Simulation summary

We ran AM05 on N at the C position in HfTiC2 (R-3m) (substituted fraction x = 1/14) (remark: doubtful: it includes the strain energy of another functional's geometry) and found that its ΔE_sub is -2.6 eV.
When the (100) surface of PtNiGeSi (Pmn21) (7.1 Å film) is calculated with GGA-PBEsol, the average distance from each atom to its closest neighbor is 2.335 Å, the film thickness measured between the outermost atomic centers is 5.432 Å and the shortest interatomic contact is 2.260 Å.
When the (111) face of fluorite-type nickel disilicide (film thickness 9.3 Å) is calculated with DFT-LDA, the density of states N(E) averaged over approximately EF ± 0.2 eV is 0.342 states/eV per atom.
When CdHgTe2 (P-4m2) is calculated with PBEsol+D3(BJ), the volume is 33 Å³/atom.
We ran DFT-LDA on the (11-20) face of SnGeTe2 (C2/m) (film thickness 6.5 Å) (remark: doubtful: the cells may differ in a second way, such as a distortion that only some of them made, so their differences needn't come from the stated change) and found that its E_vac − EF is 4.6 eV.
We ran GGA-PBEsol on the (001) surface of rock-salt MnO (Fm-3m) (6.5 Å film) (remark: not the ground state) and found that its density of states N(E) averaged over approximately EF ± 0.2 eV is 0.371 states/eV per atom, its spin polarization ratio near the Fermi energy is 17.05 % and its max. atomic spin moment ms is 4.264 Bohr magnetons.
When BaPbTi2O6 (Pmm2) is calculated with HSE, the calculated band gap is 3.6 eV.
When Au at the Mg position (site 1 of 2) in Mg2AlNbO6 (R3) (25% Au doping) is calculated with revPBE, the calculated maximum gap around the Fermi energy is 2.039 eV and the calculated energy gap between occupied and unoccupied states is 0.000 eV.
When a sheet of TaMo3Se8 (Cm) (1 layer) is calculated with r2SCAN+D3(BJ), the density of states N(E) averaged over approximately EF ± 0.2 eV is 0.372 states/eV per atom.
When the (010) face of NbVAs4 (Cm) (film thickness 8.4 Å) is calculated with PET-OMat-S (machine-learned potential), the surface energy σ is 1.4 J/m².
We ran GGA-PBEsol on the (010) face of IrPtGe2 (Pmc21) (film thickness 12.5 Å) and found that its E_vac − EF is 4.9 eV.
When a sheet of 4H-tin disulfide (P63mc) (2L) is calculated with PBE+D3(BJ), the average distance from each atom to its closest neighbor is 2.584 Å, the distance between the outermost atomic planes is 8.817 Å and the mean interlayer distance is 5.852 Å.